{"compound": "amorphous In-Ga-Zn-O (In:Ga:Zn = 1:3:6)", "system": "Zn atom (bonded to 4 O and 1 H; to 5 O without the defect; 2.05 Å from the defect) at an O vacancy holding one H (charge +1; as H on metal; the missing O was bonded to 2 Ga and 2 Zn; nearest metals Ga at 1.8 Å, Ga at 2.3 Å, Zn at 2.3 Å, Zn at 2.5 Å and Zn at 3.2 Å)", "method": "HSE06 on r2SCAN geometries", "remark": "such values missed their lab check; a learned potential made the glass", "C_Q (e²qQ/h) of ⁶⁷Zn [MHz]": -23.4}